First-principles data

With DFT-LDA, we obtain for Y₄Au₃Sb (I4/mmm) a density of states N(E) averaged over approximately EF ± 0.2 eV of 0.850 states/eV per atom. With DFT (PBEsol), we obtain for Pd3S (Cmcm) (-1.5% uniaxial strain along [100]) a density of states N(E) averaged over approximately EF ± 0.2 eV of 0.370 states/eV per atom, a ΔE vs. the undeformed cell of 1.441 meV/atom and a tension-positive uniaxial stress of -2.199 GPa.